formula  symmetry  system  method  remark  highest optical phonon frequency at Γ [cm-1]
BrI₂Tl₃  P-6m2, #187  -  MACE-MPA-0 (machine-learned potential)  without LO-TO splitting  119
Hf₃P₄  I-43d, #220  -  PET-OMat-S (machine-learned potential)  without LO-TO splitting  320
CrO₆Te  Pm, #6  -  PET-OMAD-S+D3(BJ) (machine-learned potential)  without LO-TO splitting  1053
SSe₂Zn₃  I-4m2, #119  -1% uniaxial strain along [001]  Stillinger-Weber (force field)  without LO-TO splitting  437
CdCl₂ (cadmium(II) chloride)  R-3m, #166  -1% uniaxial strain along [11-20]  PBE+D3(BJ)  without LO-TO splitting  225
TiN (titanium mononitride)  -  +1.5% uniaxial strain along [111]  MEAM (force field)  without LO-TO splitting  472
NaLiNb2O6  R3  -  DFT-PBE  without LO-TO splitting  873
NbNi₂PtSi₄  Pm, #6  -  PET-OMat-S (machine-learned potential)  without LO-TO splitting  408
SiSn  R-3m, #166  -  DFT-PBE  without LO-TO splitting  433
SnGeO4  Cmmm  +0.75% shear strain between [010] and [001]  SevenNet-0 (machine-learned potential)  without LO-TO splitting  757
AlIn₄N₆Sc  P3m1, #156  at 10 GPa  DFT-PBEsol  without LO-TO splitting  791
Al₃As₂P  P3m1, #156  -  DFT-PBEsol  without LO-TO splitting  447
CuI₂ (cupric iodide)  -  2D sheet  PET-OMat-S (machine-learned potential)  without LO-TO splitting  184
BiNb₆Sb  Pm-3, #200  -  PET-MAD-S 1.6 (machine-learned potential)  without LO-TO splitting  224
BaO₆SnSrTi  I-4, #82  -  SevenNet-l3i5 (machine-learned potential)  without LO-TO splitting  757
Ni₂RuSi₈Ti  P2/m, #10  -  PET-OMat-S (machine-learned potential)  without LO-TO splitting  416
Co₁₂Hf₂P₇  P-6, #174  -  SevenNet-0 (machine-learned potential)  without LO-TO splitting  402
ZrSi4C5  P3m1  -  PET-MAD-S 1.6 (machine-learned potential)  without LO-TO splitting  895
Hf₂SSeSi₂  P4mm, #99  +0.5% uniaxial strain along [001]  DFT-PBE  without LO-TO splitting  347
CdClS₂Sc  P2/m, #10  -  MACE-MPA-0 (machine-learned potential)  without LO-TO splitting  369
AsClMg₂  R3m, #160  at 2 GPa  DFT-PBE  without LO-TO splitting  334
O₄Pb₃Zn  P4mm, #99  -0.5% uniaxial strain along [100]  PBE+D3(BJ)  without LO-TO splitting  483
InSc2BN4  Cm  +1.5% biaxial strain in the (010) plane, other dimensions held  DFT-PBEsol  without LO-TO splitting  1023
AlCdInO₄  R3m, #160  +1.5% biaxial strain in the (0001) plane  DFT-PBEsol  without LO-TO splitting  681